Computed values

r²SCAN predicts that tetragonal Si39C41 (P-4) has an atomic volume of 10.2 Å^3/atom.

r2SCAN+rVV10 gives Ti3V2As3 (P63/mcm) an elastic shear modulus of 33 GPa and a Young modulus of 92 GPa.

r2SCAN, against HSE06's band edges gives the point defect H_i in trigonal rubidium potassium copper telluride (RbKCu2Te2) (P-3m1) an acceptor level above the VBM of 0.50 eV and a trap depth of the deepest defect level, relative to the nearest band edge of 0.50 eV.

r2SCAN+U gives a (010)-oriented surface of orthorhombic iridium vanadium oxide (IrVO4) (Cmcm) (on: cation) an energy of adsorption of H2O at a metal or metalloid ion site of -0.46 eV, an energy of adsorption of NH3 at a metal or metalloid ion site of -0.73 eV and an adsorption energy difference (H2O minus NH3) at a metal or metalloid cation site of 0.27 eV.

r2SCAN+rVV10 gives HgBe2Se3 (Cc) a calculated minimum vertical gap between the valence and conduction bands of 2.04 eV.

r²SCAN predicts that tetragonal Nb5Se2S2 (P42/n) has a net magnetic moment μ of 0.00 μB/atom.

r²SCAN predicts that rhombohedral GdBO3 (R-3c) has a formation energy per atom of -3.27 eV/atom.

r²SCAN predicts that hexagonal lead oxide (PbO) (P63mc) has a density of 8.60 g/cm3, an energy relative to competing phases of 271 meV atom⁻¹ and an E_coh of 3.81 eV/atom. Measurements on PbO (phase not stated) find a density of 9.6 g/cm³ and a cohesive energy of 661.5 kJ/mol (298 K).

an optimally tuned hybrid (PBE-based, with a spin-orbit correction) predicts that hexagonal lutetium zinc selenide (Lu2ZnSe4) (P63mc) has a calculated Eg^dir − Eg (optimally tuned hybrid) of 0.00 eV.

r²SCAN gives a (211)-oriented surface of B2 InNi (spin-unpolarized) a surface energy per unit area of 1.14 J m⁻².

r²SCAN predicts that triclinic Hf7O16Te (P1) (remark: with spin-orbit coupling) has an energy relative to competing phases of 31 meV atom⁻¹.

derived from HSE06, and from the study of a defect (r2SCAN, against HSE06's band edges, with one trapped carrier's self-interaction removed) gives the point defect Na_Ca in trigonal barium calcium oxide (BaCa2O3) (P-3m1) a distance from the dopant's acceptor transition level to the nearer of the VBM and CBM of 0.82 eV.

HSE06 predicts that triclinic Mg2Li4GeSi3Te4S8 (P1) has a calculated minimum vertical gap between the valence and conduction bands of 2.70 eV and a calculated band gap with SOC of 2.51 eV.

HSE06 gives monoclinic magnesium tungsten molybdenum nitride (Mg2WMoN4) (Pm) a calculated Eg of 0.00 eV.

r2SCAN+rVV10 gives monoclinic rubidium hafnium telluride (Rb2HfTe3) (C2/c) a net magnetic moment μ of 0.00 μB/atom.

harmonic phonons (r2SCAN+U, with PBEsol+U's Born charges) predicts that tetragonal iron tantalum oxide (FeTaO4) (I41md) has a lowest ω_opt(Γ) (r2SCAN+U, < 0 if imaginary) of 92 cm^-1, a max. phonon frequency at q = 0 (r2SCAN+U, without NAC) of 852 cm^-1, a lowest vibrational frequency among modes that double the unit cell (r2SCAN with Hubbard U, negative for an unstable mode) of 45 cm^-1, a r2SCAN+U most negative phonon frequency (0 if no imaginary modes) of 0 cm^-1, a highest r2SCAN+U phonon frequency of 852 cm^-1 and a centroid of the r2SCAN+U phonon DOS of 365 cm^-1.